NbO4Sb (space group C2/c)
functional: WC
theoretical bandgap: 2.2 eV
measured: NbO4Sb (Pna21): band gap = 3.1 eV (powder)

indium tantalum niobium oxide (In4TaNb3O16) (space group C2)
functional: DFT-HSE06
theoretical bandgap: 4.6 eV

CoNi2Cu2 (space group P-3m1), (10-10) surface, 8.6 Å film
functional: DFT-HSE06
theoretical bandgap: 0.0 eV

magnesium zinc oxide (Mg2ZnO3) (space group Ama2), (0 1 0)-oriented surface, 7.9 Å slab
functional: DFT-HSE06
theoretical bandgap: 3.9 eV

Hf5Se6Te4 (space group Cm), 2D form, 2-layer
functional: r2SCAN+D3(BJ)
remark: doubtful: the gap is so narrow that the bands may be crossed or inverted
theoretical bandgap: 0.1 eV

alpha-AgVO3 (space group C2/c), (001) surface, 5.3 Å film
functional: HISS
theoretical bandgap: 3.9 eV

lead tin selenide (Pb4SnSe5) (space group C2/m), (1 0 0)-oriented surface, 12.4 Å slab
functional: HISS+SOC
theoretical bandgap: 1.0 eV

FeCoB (space group Ima2)
functional: PBEsol+DMFT
theoretical bandgap: 0.0 eV

intermetallic ScAuGa (space group P6_3/mmc)
functional: DFT-PBEsol
theoretical bandgap: 0.0 eV

manganese cobalt selenide (MnCo2Se6) (space group C2/m), 2D form, 2-layer
functional: HISS
theoretical bandgap: 0.0 eV

cesium copper selenide (CsCuSe) (space group Cmcm), (1 0 0)-oriented surface, 5.4 Å slab
functional: DFT (LDA)
theoretical bandgap: 1.2 eV

Li4Nb4SO7 (space group Cm)
functional: SOGGA
theoretical bandgap: 1.3 eV